DFT results

Compound  Space group  Theory  Remark  Formation energy per atom [eV per atom]  observed
Cd3Sn2MgO6  P4mm  rVV10  -  -1.2  -
Pb2HfRuO6  Fm-3m  MACE-MPA-0 (machine-learned potential)  -  -1.9  -
ordered PtGe0.5Si0.5  P2_1/m  GGA-PBE  doubtful: it includes the strain energy of another functional's geometry  -0.6  -
NaTlSb2Se4  C2/m  PET-OMAD-S (machine-learned potential)  -  -0.5  -
Li2Y  Fd-3m  DFT-LDA  -  0.1  -
magnesium silicon nitride (MgSiN2)  R3m  PBE+D4  -  -0.9  -
ordered WSe0.5Te1.5  P3m1  PET-OMAD-S (machine-learned potential)  doubtful: it includes the strain energy of another functional's geometry  -0.2  -
YbSnWO6  P4mm  GGA-PBE  -  -2.2  -
Mn3SnAs  R-3m  GGA-PBE  not the ground state  0.3  -
Sr2HfSnO6  P4/mmm  RPBE  doubtful: it includes the strain energy of another functional's geometry  -2.6  -
α-Ga2O3  R-3c  DFT-LDA  doubtful: it includes the strain energy of another functional's geometry  -2.2  Ga2O3 (C2/m): formation enthalpy = -1083.5 kJ/mol (298 K)
MgTeO  R3  MACE-MPA-0 (machine-learned potential)  -  -1.4  -